Simulation summary

With r2SCAN+rVV10, we obtain for the (0001) surface plane of hexagonal manganese tantalum selenide MnTa$_3$Se$_6$ (No. 182) a WF of 3.92 eV.
With r2SCAN+rVV10, we obtain for the (001) surface plane of tetragonal intermetallic HfPd$_2$Hg$_2$ (No. 129) a WF of 4.24 eV.